{"compound": "BN", "space_group": "F-43m", "system": "interstitial Cl, charge +1", "method": "GGA-PBEsol", "remark": "from a small supercell, whose images affect the defect strongly; rough, as an atom is too loosely held to be harmonic; rough, as its distortion may be an artifact of one k-point", "on-site force constant of Cl (softest direction) [eV/Å²]": 17.9, "on-site force constant of Cl (intermediate direction) [eV/Å²]": 31.2, "on-site force constant of Cl (stiffest direction) [eV/Å²]": 76.2}